Calculated properties

ωB97M-V//r²SCAN+rVV10 run on amorphous Al2O3 with 7.2 OH per nm², reaction [C8H18O3P]* + Mo(CO)6 → [C8H18O3P]Mo(CO)5* + CO at a full inhibitor layer of octylphosphonic acid (bound by OctPO3H2 → OctPO3H2*; 4.5 per nm²), less one molecule per cell,, 1.11 nm² cell (remark: not checked against measurements; one patch of a glass that a learned potential made; the reference layer relaxed to a lower form; the slab has a lower form) finished: TS energy relative to separated reactants = 0.89 eV, activation barrier from the adsorbed state = 1.58 eV, ΔE, separated reactants → adsorbed products = 0.67 eV, overall energy change of reaction from isolated reactants to isolated products = 0.04 eV
ωB97M-V//r²SCAN+rVV10 run on amorphous SiO₂ with 4.1 OH/nm², reaction Ru(tmm)(CO)3 → Ru(tmm)(CO)2* + CO (Ru(tmm)(CO)3 = tricarbonyl(trimethylenemethane)ruthenium) at a full inhibitor layer of phenol (bound by phenol + OH* → C6H5O* + H2O; 4.1 per nm²), less one molecule per cell,, surface cell area 1.45 nm² (remark: not checked against measurements; from a constrained structure, not a true saddle; one patch of a glass that a learned potential made; the constraint may raise the top; the slab has a lower form) finished: TS energy relative to separated reactants = 1.67 eV, activation barrier from the adsorbed state = 2.38 eV, change in transition-state energy due to the inhibitor (inhibited − uninhibited, most favorable site on each) = 0.83 eV
rev-vdW-DF2//r²SCAN+rVV10 run on bare Cu(111), reaction HfCp(NMe2)3 → Hf(C5H5)(NMe2)2* + NMe2* (HfCp(NMe2)3 = (cyclopentadienyl)tris(dimethylamido)hafnium) at a full inhibitor layer of thiophene (bound by thiophene → C4H3S* + ½ H2; 4.7 per nm²), 1.48 nm² cell (remark: not checked against measurements; from a constrained structure, not a true saddle; the inhibitors move aside, over an unknown barrier) finished: TS energy relative to separated reactants = 3.11 eV, activation barrier from the adsorbed state = 3.67 eV, change in transition-state energy due to the inhibitor (inhibited − uninhibited, most favorable site on each) = 3.31 eV
r²SCAN+rVV10 run on TiN(100) (clean surface), reaction [CH3O3S]* + Ru(tmm)(CO)3 → [CH3O3S]Ru(tmm)(CO)2* + CO (Ru(tmm)(CO)3 = tricarbonyl(trimethylenemethane)ruthenium) at a full inhibitor layer of methanesulfonic acid (bound by MeSO3H → CH3SO3* + ½ H2; 5.6 per nm²), less one molecule per cell,, surface cell area 1.78 nm² (remark: not checked against measurements; from a constrained structure, not a true saddle; its electronic state is in doubt) finished: TS energy relative to separated reactants = 1.23 eV, activation barrier from the adsorbed state = 2.05 eV
optB88-vdW//r²SCAN+rVV10 run on bare W(110), reaction [C6H5N]H* + Mo(NMe2)4 → [C6H5N]Mo(NMe2)3* + HNMe2 (Mo(NMe2)4 = tetrakis(dimethylamido)molybdenum) at a full inhibitor layer of aniline (bound by aniline → C6H6N* + ½ H2; 2.7 per nm²), less one molecule per cell,, 1.48 nm² cell (remark: not checked against measurements) finished: TS energy relative to separated reactants = 0.01 eV, ΔE, separated reactants → adsorbed products = -0.77 eV, overall energy change of reaction from isolated reactants to isolated products = -0.86 eV
r²SCAN+rVV10 run on clean (0001) surface of ruthenium, reaction Ru(acac)3 → Ru(acac)2* + acac* (Ru(acac)3 = tris(acetylacetonato)ruthenium) at a full inhibitor layer of (dimethylamino)trimethylsilane (bound by SiMe3(NMe2) → SiC5H14N* + ½ H2; 1.9 per nm²), less one molecule per cell,, surface cell area 1.57 nm² (remark: not checked against measurements) finished: TS energy relative to separated reactants = -0.88 eV, activation barrier from the adsorbed state = 0.49 eV, change in transition-state energy due to the inhibitor (inhibited − uninhibited, most favorable site on each) = 3.12 eV, ΔE, separated reactants → adsorbed products = -2.16 eV
optB88-vdW//r²SCAN+rVV10 run on clean (110) surface of molybdenum, reaction [C4H9O3P]H* + MoF6 → [C4H9O3P]MoF5* + HF at a full inhibitor layer of butylphosphonic acid (bound by BuPO3H2 → PC4H10O3* + ½ H2; 5.9 per nm²), surface cell area 1.54 nm² (remark: not checked against measurements; from a constrained structure, not a true saddle; its electronic state is in doubt) finished: TS energy relative to separated reactants = 3.32 eV
HSE06-D3(BJ)//r²SCAN+rVV10 run on amorphous HfO2 with 6.7 OH per nm², reaction [C6H6N]* + HfCp(OMe)3 → OMe* + [C6H6N]Hf(C5H5)(OMe)2 (HfCp(OMe)3 = (cyclopentadienyl)trimethoxohafnium) at a full inhibitor layer of aniline (bound by aniline + OH* → C6H6N* + H2O; 4.2 per nm²), 1.19 nm² cell (remark: not checked against measurements; one patch of a glass that a learned potential made) finished: TS energy relative to separated reactants = 1.08 eV, activation barrier from the adsorbed state = 1.81 eV, ΔE, separated reactants → adsorbed products = -0.82 eV, overall energy change of reaction from isolated reactants to isolated products = 0.03 eV
optB88-vdW//r²SCAN+rVV10 run on amorphous Si3N4 with 4.3 NH2 and 4.3 NH per nm², carrying the product of Ru(PhEt)(Et-chd) → Ru(PhEt)* + Et-chd, reaction Ru(PhEt)* + H2 → Ru(PhEt)(H2) (which leaves the surface, with the co-reactant's H-H bond parted), surface cell area 1.16 nm² (remark: not checked against measurements; a higher saddle may lie on the way; a lower path may exist; a spin crossing wasn't calculated; its edge-sharing tetrahedra may be unusually reactive; its electronic state is in doubt; one patch of a glass that a learned potential made; the precursor's own reaction is doubtful; the reference surface relaxed to a lower form; the slab has a lower form; the surface rearranged as it relaxed) finished: TS energy relative to separated reactants = 0.37 eV
HSE06-D3(BJ)//r²SCAN+rVV10 run on native cobalt oxide, modelled as wurtzite CoO(0001) with 5.7 bridging OH/nm², reaction O-H* + Ru(tmm)(CO)3 → O-Ru(CO)3(tmm·H)* (Ru(tmm)(CO)3 = tricarbonyl(trimethylenemethane)ruthenium) at a full inhibitor layer of butylphosphonic acid (bound by BuPO3H2 → PC4H10O3* + H*; 2.8 per nm²), surface cell area 1.40 nm² (remark: not checked against measurements; a higher saddle may lie on the way; a surface atom is drawn up, over an unknown barrier; an unconfirmed saddle; other bonds change too; the true top may be higher) finished: TS energy relative to separated reactants = 0.51 eV, activation barrier from the adsorbed state = 1.14 eV, change in transition-state energy due to the inhibitor (inhibited − uninhibited, most favorable site on each) = 0.14 eV
r²SCAN+rVV10 run on clean (111) surface of platinum, reaction [C5H4N]* + MoCl5 → Cl* + [C5H4N]MoCl4* at a full inhibitor layer of pyridine (bound by pyridine → C5H4N* + ½ H2; 4.2 per nm²), surface cell area 1.67 nm² (remark: not checked against measurements; from a constrained structure, not a true saddle) finished: TS energy relative to separated reactants = -0.86 eV
r²SCAN+rVV10 run on bare WC(0001), W termination, reaction Ru(tmm)(CO)3 → C7H5O3Ru* + H* (by C-H scission; Ru(tmm)(CO)3 = tricarbonyl(trimethylenemethane)ruthenium), surface cell area 0.88 nm² (remark: this method missed its lab check on barriers) finished: TS energy relative to separated reactants = -5.68 eV